PET-OMat-S (machine-learned potential) run on Na₂MnS₂ (sodium manganese sulfide) [Ibam, no. 72] (remark: not the ground state) finished: wavenumber of the lowest-lying optical phonon at the Brillouin zone centre (negative if imaginary) = 55.16 1/cm
MACE-MPA-0 (machine-learned potential) run on IrCuZn₆ intermetallic [Pmm2, no. 25] finished: wavenumber of the lowest-lying optical phonon at the Brillouin zone centre (negative if imaginary) = 71.47 1/cm
EAM (force field) run on Ta₃Mo₅ intermetallic [R32, no. 155] finished: wavenumber of the lowest-lying optical phonon at the Brillouin zone centre (negative if imaginary) = 86.21 1/cm
PET-OMat-S (machine-learned potential) run on Ni₂InBi intermetallic [P4mm, no. 99] finished: wavenumber of the lowest-lying optical phonon at the Brillouin zone centre (negative if imaginary) = 47.61 1/cm
DFT-PBEsol run on Lu₂InSi₂ (lutetium indium silicide) [Immm, no. 71] finished: wavenumber of the lowest-lying optical phonon at the Brillouin zone centre (negative if imaginary) = 81.57 1/cm
DFT-PBEsol run on Ti3ZrO8 [P-42m] finished: wavenumber of the lowest-lying optical phonon at the Brillouin zone centre (negative if imaginary) = -147.1 1/cm, average ε_∞ = 7.290, polarization-averaged long-wavelength refractive index = 2.700, Δn (n_e − n_o) = -0.327
DFT-PBEsol run on NaTaO2 [P63/mmc] finished: wavenumber of the lowest-lying optical phonon at the Brillouin zone centre (negative if imaginary) = 58.18 1/cm, average ε_∞ = 7.383, polarization-averaged long-wavelength refractive index = 2.717
PET-OMat-S (machine-learned potential) run on CdPb2SnS4 [C2/m] finished: wavenumber of the lowest-lying optical phonon at the Brillouin zone centre (negative if imaginary) = 34.28 1/cm
PET-OMat-S (machine-learned potential) run on Fe₂Pd₇ intermetallic [P-62m, no. 189] finished: wavenumber of the lowest-lying optical phonon at the Brillouin zone centre (negative if imaginary) = 60.73 1/cm
DFT-PBEsol run on PtCuF4 [Immm] finished: wavenumber of the lowest-lying optical phonon at the Brillouin zone centre (negative if imaginary) = -63.00 1/cm
MACE-MPA-0 (machine-learned potential) run on MnPt₄Cu₃ intermetallic [Pmmm, no. 47] finished: wavenumber of the lowest-lying optical phonon at the Brillouin zone centre (negative if imaginary) = 79.93 1/cm
SevenNet-l3i5 (machine-learned potential) run on V₂MoC₂ (vanadium molybdenum carbide) [Cmc2₁, no. 36] finished: wavenumber of the lowest-lying optical phonon at the Brillouin zone centre (negative if imaginary) = 57.90 1/cm
DFT-PBEsol run on Zr₄AsSe₅ [C2/m, no. 12] finished: wavenumber of the lowest-lying optical phonon at the Brillouin zone centre (negative if imaginary) = 63.74 1/cm
PET-OMat-S (machine-learned potential) run on Zr₂VCu₃ intermetallic [P4/mmm, no. 123] finished: wavenumber of the lowest-lying optical phonon at the Brillouin zone centre (negative if imaginary) = 88.31 1/cm
r2SCAN+D3(BJ) run on C12H4N4S3 [Pna21], at 4.5 GPa finished: wavenumber of the lowest-lying optical phonon at the Brillouin zone centre (negative if imaginary) = 31.20 1/cm
PET-OMat-S (machine-learned potential) run on MgAg2SiSe4 [I-42m] finished: wavenumber of the lowest-lying optical phonon at the Brillouin zone centre (negative if imaginary) = 35.66 1/cm
MACE-MPA-0 (machine-learned potential) run on Ti2Mo2Ru [I4/mmm] finished: wavenumber of the lowest-lying optical phonon at the Brillouin zone centre (negative if imaginary) = 115.3 1/cm
PET-OMat-S+D3(BJ) (machine-learned potential) run on MgCd₂Hg₂S₅ (magnesium cadmium mercury sulfide) [R3m, no. 160] finished: wavenumber of the lowest-lying optical phonon at the Brillouin zone centre (negative if imaginary) = 19.43 1/cm
SevenNet-0+D3(BJ) (machine-learned potential) run on C5H10F6N2O4Se2 [P21/c] finished: wavenumber of the lowest-lying optical phonon at the Brillouin zone centre (negative if imaginary) = 10.15 1/cm
DFT-HSE06 run on Mg₂Sc₆N (magnesium scandium nitride) [Fm-3m, no. 225] finished: wavenumber of the lowest-lying optical phonon at the Brillouin zone centre (negative if imaginary) = 66.01 1/cm
PET-OMat-S (machine-learned potential) run on LiNbS₂ (lithium niobium sulfide) [P-6m2, no. 187] finished: wavenumber of the lowest-lying optical phonon at the Brillouin zone centre (negative if imaginary) = 198.8 1/cm
vdW-DF-C09 run on MgHg₂ZnTe₄ (magnesium mercury zinc telluride) [I-4, no. 82] finished: wavenumber of the lowest-lying optical phonon at the Brillouin zone centre (negative if imaginary) = 28.88 1/cm
DFT-PBEsol run on NaCdF₃ (sodium cadmium fluoride) [Pm-3m, no. 221] finished: wavenumber of the lowest-lying optical phonon at the Brillouin zone centre (negative if imaginary) = -125.7 1/cm, average ε_∞ = 2.242, absorption edge at α = 10 μm⁻¹ = 4.688 eV, R(589 nm) = 4.083 %, index of refraction at 589 nm = 1.506, optical constant k at λ = 589 nm = 0.000
PET-OMat-S (machine-learned potential) run on Fe₄Pd₄Ni₅ intermetallic [I4/m, no. 87] finished: wavenumber of the lowest-lying optical phonon at the Brillouin zone centre (negative if imaginary) = 95.65 1/cm